DFT results

At the binary-encounter-Bethe (BEB) theory on Hartree-Fock orbitals with an ωB97M-V threshold level, gaseous SbOCl3 (name: trichlorooxoantimony) (remark: not checked against measurements) shows a total electron-impact ionization cross section at 100 eV of 13.1 Å², a total electron-impact ionization cross section at 200 eV of 10.4 Å², a total electron-impact ionization cross section at 500 eV of 6.05 Å² and a total electron-impact ionization cross section at 1000 eV of 3.65 Å². According to binary-encounter-Bethe (BEB) theory on Hartree-Fock orbitals with an ωB97M-V threshold, gaseous NbF4(NHMe) (name: tetrafluoro(methylamido)niobium) (remark: not checked against measurements; Hartree-Fock's electronic state may differ from DFT's) has a total electron-impact ionization cross section at 100 eV of 11.4 Å², a total electron-impact ionization cross section at 200 eV of 10.3 Å², a total electron-impact ionization cross section at 500 eV of 6.67 Å² and a total electron-impact ionization cross section at 1000 eV of 4.22 Å². At the binary-encounter-Bethe (BEB) theory on Hartree-Fock orbitals with an ωB97M-V threshold level, gaseous HfH3(SH) (name: trihydrido(sulfanyl)hafnium) (remark: not checked against measurements; Hartree-Fock's electronic state may differ from DFT's) shows a total electron-impact ionization cross section at 100 eV of 8.94 Å², a total electron-impact ionization cross section at 200 eV of 6.75 Å², a total electron-impact ionization cross section at 500 eV of 3.82 Å² and a total electron-impact ionization cross section at 1000 eV of 2.29 Å². At the binary-encounter-Bethe (BEB) theory on Hartree-Fock orbitals with an ωB97M-V threshold level, gaseous Si(O)H(OH) (name: hydrido(hydroxo)oxosilicon) (remark: not checked against measurements) shows a total electron-impact ionization cross section at 100 eV of 6.30 Å², a total electron-impact ionization cross section at 200 eV of 5.25 Å², a total electron-impact ionization cross section at 500 eV of 3.20 Å² and a total electron-impact ionization cross section at 1000 eV of 1.97 Å². According to binary-encounter-Bethe (BEB) theory on Hartree-Fock orbitals with an ωB97M-V threshold, gaseous InH2(OH) (name: dihydrido(hydroxo)indium) (remark: not checked against measurements) has a total electron-impact ionization cross section at 100 eV of 6.47 Å², a total electron-impact ionization cross section at 200 eV of 5.48 Å², a total electron-impact ionization cross section at 500 eV of 3.45 Å² and a total electron-impact ionization cross section at 1000 eV of 2.16 Å². According to binary-encounter-Bethe (BEB) theory on Hartree-Fock orbitals with an ωB97M-V threshold, gaseous CoH2F (name: fluorodihydridocobalt) (remark: not checked against measurements; its ionization threshold is unsure; Hartree-Fock's electronic state may differ from DFT's; a ground state's spin is unsure; a species has a lower, rearranged form) has a total electron-impact ionization cross section at 100 eV of 5.08 Å², a total electron-impact ionization cross section at 200 eV of 4.64 Å², a total electron-impact ionization cross section at 500 eV of 3.15 Å² and a total electron-impact ionization cross section at 1000 eV of 2.04 Å². According to binary-encounter-Bethe (BEB) theory on Hartree-Fock orbitals with an ωB97M-V threshold, gaseous AlCl2(OiPr) (name: dichloro(isopropoxo)aluminium) (remark: not checked against measurements) has a total electron-impact ionization cross section at 100 eV of 16.9 Å², a total electron-impact ionization cross section at 200 eV of 13.4 Å², a total electron-impact ionization cross section at 500 eV of 7.87 Å² and a total electron-impact ionization cross section at 1000 eV of 4.76 Å². According to binary-encounter-Bethe (BEB) theory on Hartree-Fock orbitals with an ωB97M-V threshold, gaseous ZrCl4(NMe3) (name: tetrachloro(trimethylamine)zirconium) (remark: not checked against measurements; Hartree-Fock's electronic state may differ from DFT's) has a total electron-impact ionization cross section at 100 eV of 24.9 Å², a total electron-impact ionization cross section at 200 eV of 19.6 Å², a total electron-impact ionization cross section at 500 eV of 11.5 Å² and a total electron-impact ionization cross section at 1000 eV of 6.92 Å². At the binary-encounter-Bethe (BEB) theory on Hartree-Fock orbitals with an ωB97M-V threshold level, gaseous SiMe2F2 (name: difluorodimethylsilane) (remark: not checked against measurements) shows a total electron-impact ionization cross section at 100 eV of 9.59 Å², a total electron-impact ionization cross section at 200 eV of 8.07 Å², a total electron-impact ionization cross section at 500 eV of 4.97 Å² and a total electron-impact ionization cross section at 1000 eV of 3.08 Å². According to binary-encounter-Bethe (BEB) theory on Hartree-Fock orbitals with an ωB97M-V threshold, gaseous CrO2F (name: fluorodioxochromium) (remark: not checked against measurements; its ionization threshold is unsure; Hartree-Fock's electronic state may differ from DFT's) has a total electron-impact ionization cross section at 100 eV of 5.89 Å², a total electron-impact ionization cross section at 200 eV of 5.51 Å², a total electron-impact ionization cross section at 500 eV of 3.71 Å² and a total electron-impact ionization cross section at 1000 eV of 2.38 Å². According to binary-encounter-Bethe (BEB) theory on Hartree-Fock orbitals with an ωB97M-V threshold, gaseous MnOBr (name: bromooxomanganese) (remark: not checked against measurements; its ionization threshold is unsure; Hartree-Fock's electronic state may differ from DFT's; spin-contaminated) has a total electron-impact ionization cross section at 100 eV of 8.07 Å², a total electron-impact ionization cross section at 200 eV of 6.59 Å², a total electron-impact ionization cross section at 500 eV of 4.04 Å² and a total electron-impact ionization cross section at 1000 eV of 2.50 Å². According to binary-encounter-Bethe (BEB) theory on Hartree-Fock orbitals with an ωB97M-V threshold, gaseous BEt3 (name: triethylborane) (remark: not checked against measurements) has a total electron-impact ionization cross section at 100 eV of 18.3 Å², a total electron-impact ionization cross section at 200 eV of 14.4 Å², a total electron-impact ionization cross section at 500 eV of 8.35 Å² and a total electron-impact ionization cross section at 1000 eV of 5.04 Å².